DFT results

bare Ir(111), ordered monolayer of the carboxylic acid C13H23F3O2 (R-COOH → RCOO* + ½ H2, R = 12,12,12-trifluorododecyl), 4.49 molecules per nm², 2 per cell by rev-vdW-DF2 => number of gauche bonds in the tails 0 per cell, mean number of bonds to the surface 2 per molecule, mean bond length from the molecule's O to the surface's Ir 2.11 Å
bare Ta(110) substrate, ordered monolayer of the sulfonic acid C8H18O3S (R-SO3H → RSO3* + ½ H2, R = octyl), 3.72 molecules per nm², 2 per cell by rev-vdW-DF2 => number of gauche bonds in the tails 0 per cell, mean number of bonds to the surface 3 per molecule, mean bond length from the molecule's O to the surface's Ta 2.27 Å
bare RuO2(110), ordered monolayer of the alcohol C8H18O (R-OH → RO* + H*, R = octyl, H* on a surface anion), 5.1 molecules per nm², 2 per cell by rev-vdW-DF2 (remark: r2SCAN+rVV10's magnetism here may be an artefact; protons moved, so the layer isn't quite the equation's product; without spin, though the layer may be magnetic) => number of gauche bonds in the tails 0 per cell, mean number of bonds to the surface 1 per molecule, mean bond length from the molecule's O to the surface's Ru 2.09 Å
bare Ni(111) substrate, ordered monolayer of the alcohol C8H18O (R-OH → RO* + ½ H2, R = octyl), 4.81 molecules per nm², 1 per cell by rev-vdW-DF2 => number of gauche bonds in the tails 0 per cell, mean number of bonds to the surface 3 per molecule, mean bond length from the molecule's O to the surface's Ni 1.96 Å
bare ZrN(100), ordered monolayer of the phosphonic acid C8H19O3P (R-PO(OH)2 → RPO3H* + ½ H2, R = octyl), 3.82 molecules per nm², 2 per cell by rev-vdW-DF2 => number of gauche bonds in the tails 0 per cell, mean number of bonds to the surface 2 per molecule, mean bond length from the molecule's O to the surface's Zr 2.21 Å
uncoated MgO(100) substrate, ordered monolayer of the sulfonic acid C4H10O3S (R-SO3H → RSO3* + H*, R = butyl, H* on a surface anion), 4.55 molecules per nm², 2 per cell by rev-vdW-DF2 => number of gauche bonds in the tails 0 per cell, mean number of bonds to the surface 2 per molecule, mean bond length from the molecule's O to the surface's Mg 2.05 Å
bare Rh(111), ordered monolayer of the thiol C11H24S (R-SH → RS* + ½ H2, R = undecyl), 4.02 molecules per nm², 1 per cell by rev-vdW-DF2 => number of gauche bonds in the tails 0 per cell, mean number of bonds to the surface 3 per molecule, mean bond length from the molecule's S to the surface's Rh 2.50 Å
bare Ag(111), ordered monolayer of the thiol C11H24OS (R-SH → RS* + ½ H2, R = 11-hydroxyundecyl), 4.63 molecules per nm², 1 per cell by rev-vdW-DF2 (remark: without the metal adatoms that real thiolates bind) => number of gauche bonds in the tails 0 per cell, mean number of bonds to the surface 2 per molecule, mean bond length from the molecule's S to the surface's Ag 2.53 Å
bare Pt(111) substrate, ordered monolayer of the amine C10H6F17N (R-NH2 → RNH2*, R = 1H,1H,2H,2H-perfluorodecyl), 3 molecules per nm², 1 per cell by rev-vdW-DF2 => number of gauche bonds in the tails 0 per cell, mean number of bonds to the surface 1 per molecule, bond length from the molecule's N to the surface's Pt 2.16 Å
clean α-Al₂O₃(11̄02) surface, ordered monolayer of the alcohol C18H38O (R-OH → RO* + H*, R = octadecyl, H* on a surface anion), 2.74 molecules per nm², 2 per cell by rev-vdW-DF2 => number of gauche bonds in the tails 0 per cell, mean number of bonds to the surface 1 per molecule, mean bond length from the molecule's O to the surface's Al 1.81 Å
uncoated TiN(100) substrate, ordered monolayer of the sulfonic acid C18H38O3S (R-SO3H → RSO3* + ½ H2, R = octadecyl), 4.48 molecules per nm², 2 per cell by rev-vdW-DF2 => number of gauche bonds in the tails 0 per cell, mean number of bonds to the surface 2 per molecule, mean bond length from the molecule's O to the surface's Ti 2.08 Å
bare rutile GeO2(110), ordered monolayer of the carboxylic acid C19H38O2 (R-COOH → RCOO* + H*, R = octadecyl, H* on a surface anion), 3.74 molecules per nm², 2 per cell by rev-vdW-DF2 (remark: sensitive to the slab's thickness) => number of gauche bonds in the tails 0 per cell, mean number of bonds to the surface 1.5 per molecule, mean bond length from the molecule's O to the surface's Ge 2.02 Å
bare monoclinic ZrO2(001), ordered monolayer of the amine C10H6F17N (R-NH2 → RNH2*, R = 1H,1H,2H,2H-perfluorodecyl), 3.73 molecules per nm², 1 per cell by rev-vdW-DF2 => number of gauche bonds in the tails 1 per cell, mean number of bonds to the surface 1 per molecule, bond length from the molecule's N to the surface's Zr 2.38 Å
bare Re(0001) substrate, ordered monolayer of the phosphonic acid C12H27O3P (R-PO(OH)2 → RPO3H* + ½ H2, R = dodecyl), 4.36 molecules per nm², 2 per cell by rev-vdW-DF2 => number of gauche bonds in the tails 0 per cell, mean number of bonds to the surface 3 per molecule, mean bond length from the molecule's O to the surface's Re 2.29 Å
bare (001)-oriented monoclinic HfO₂ surface, ordered monolayer of the carboxylic acid C12H25NO2 (R-COOH → RCOO* + H*, R = 11-aminoundecyl, H* on a surface anion), 3.79 molecules per nm², 1 per cell by rev-vdW-DF2 (remark: includes a rearrangement of the surface) => number of gauche bonds in the tails 0 per cell, mean number of bonds to the surface 3 per molecule, mean bond length from the molecule's O to the surface's Hf 2.34 Å